HSE12s run on Ca2Rh3 in Immm finished: electronic density of states near the Fermi level (within about 0.2 eV) = 0.317 states/eV per atom, near-EF spin polarization = -29.66 %, maximum local spin moment = 0.810 μB
HSE06 hybrid DFT run on Ru₇Ag in P4/mmm, with the lattice vectors of AgCu₇ finished: electronic density of states near the Fermi level (within about 0.2 eV) = 0.677 states/eV per atom